Calculated properties

r2SCAN run on CaPdCuGa [R3m] finished: electronic density of states near the Fermi level (within about 0.2 eV) = 0.428 states/eV per atom, Fermi-surface average of v_F = 7.836 10⁵ m/s, orientationally averaged unscreened plasma frequency = 6.525 eV, Drude ħω_p (ab-plane component) = 7.484 eV, ω_p ∥ c = 3.966 eV, ρ_0λ averaged over transport directions = 10.58 10⁻¹⁶ Ω m²
HSE06 run on FePTe [P21/c], on the lattice of FeAsTe (remark: without LO-TO splitting) finished: highest optical phonon frequency at Γ = 400 cm-1
r2SCAN run on CsLuS₂O₈ [P3̄m1] (remark: without LO-TO splitting) finished: highest optical phonon frequency at Γ = 1289 cm-1
r2SCAN run on LiCu₂BiS₄ [I4̄2m] finished: atomic volume = 20.9 Å^3/atom